Within PBEsol, Ta2Si (space group I4/mcm) (-1.2% biaxial strain in the (110) plane) is found to have a calculated band gap of 0.00 eV. Experiment gives unstrained Ta2Si (I4/mcm) a band gap of 0 eV (metallic, no gap).

Within AM05, vacancy-ordered double perovskite Cs2SnBr6 (space group Fm-3m) is found to have a calculated band gap of 1.18 eV.

Within r²SCAN, LaCu2Si (space group R-3m) (on the lattice of LaNi2Si) is found to have a calculated band gap of 0.00 eV.

Sc3Rh2 (space group P-3m1) was studied in PBEsol, where its calculated band gap equals 0.00 eV.

Within TASK, Sr3Lu4O9 (space group R3, #146) is found to have a calculated band gap of 5.61 eV.

Within HSE06+D3, TiAs2O6F2 (space group P-3m1, #164) (on the lattice of HfAs2O6F2) is found to have a calculated band gap of 3.99 eV.

Within PBEsol, Y2Pt3Si (space group R-3m, #166) is found to have a calculated band gap of 0.00 eV.

MgBaSi (space group P4/nmm, #129) was studied in M06-SX, where its calculated band gap equals 0.00 eV.

Within DD-r²SCANH, ferroelectric LiNbO3 (space group R3c, #161) (+1% biaxial strain in the (11-20) plane) is found to have a calculated band gap of 5.81 eV. When unstrained LiNbO3 (R3c) is measured, the band gap is 4.0 eV (approximate value).

Within HSE06, Ti2NbCu (space group Fm-3m) is found to have a calculated band gap of 0.00 eV.

B2PN (space group Amm2, #38) was studied in HSE06, where its calculated band gap equals 0.99 eV.

MoOBr2I2 (space group C2/m) (-0.75% biaxial strain in the (001) plane) was studied in HSE06, where its calculated band gap equals 0.00 eV.